DFT-r2SCAN run on LaRu2B2 in Fddd, (010) surface, 4.5 Å film finished: near-Fermi-level density of states (DOS, window half-width ≈ 0.2 eV) = 0.629 states/eV per atom
v2-sregTM run on ZrIr2Si in Cmcm finished: near-Fermi-level density of states (DOS, window half-width ≈ 0.2 eV) = 0.582 states/eV per atom
DFT-HSE06 run on TiRu4Ge3 in I4/mmm finished: near-Fermi-level density of states (DOS, window half-width ≈ 0.2 eV) = 0.118 states/eV per atom
DFT-HSE06 run on MgCe2Cu2 in P4/mbm, (100) surface, 3.9 Å film finished: near-Fermi-level density of states (DOS, window half-width ≈ 0.2 eV) = 0.690 states/eV per atom, spin polarisation of the electronic states near the Fermi level = 8.78 %, highest spin magnetic moment among all atomic sites = 0.989 Bohr magnetons
DFT-PBEsol run on NbRu2NiAl2 in Amm2 finished: near-Fermi-level density of states (DOS, window half-width ≈ 0.2 eV) = 0.621 states/eV per atom
DFT-PBEsol run on AlB2, (11-20) film, about 8 Å thick, with Zr for the outermost Al finished: near-Fermi-level density of states (DOS, window half-width ≈ 0.2 eV) = 0.364 states/eV per atom
TM run on LaRhNiP2 in P4/nmm, (100) surface, 12.2 Å film finished: near-Fermi-level density of states (DOS, window half-width ≈ 0.2 eV) = 0.402 states/eV per atom
HISS run on NbWS3Se in Pm finished: near-Fermi-level density of states (DOS, window half-width ≈ 0.2 eV) = 0.287 states/eV per atom